Simulation summary

compound  method  remark  log10 of the bimolecular rate constant in cm³/(molecule·s) at 100 °C (high-pressure limit)  log10 of the bimolecular rate constant in cm³/(molecule·s) at 200 °C (high-pressure limit)  log10 of the bimolecular rate constant in cm³/(molecule·s) at 300 °C (high-pressure limit)  log10 of the bimolecular rate constant in cm³/(molecule·s) at 400 °C (high-pressure limit)
the gas-phase abstraction In(CH3)3 + O → In(CH2)(CH3)2 + OH  transition-state theory with Eckart tunneling on CCSD(T)//ωB97X-D3(BJ)  this method's rates of abstraction were about tenfold off measurements; in ωB97M-V at 300 °C it's limited by collisions, so only an upper bound; overstated, as the saddle lies below the reactants; the pair may be trapped as a complex; its basis overbinds saddles with such heavy atoms, so the barrier is probably too low  -9.2  -9.2  -9.2  -9.1
homogeneous gas-phase silylation step InF3 + SiH2Cl2 → In(SiHCl2)F2 + HF  transition-state theory with Eckart tunneling on CCSD(T)//ωB97X-D3(BJ)  not checked against measurements; its basis overbinds saddles with such heavy atoms, so the barrier is probably too low  -26.7  -24.0  -22.2  -20.9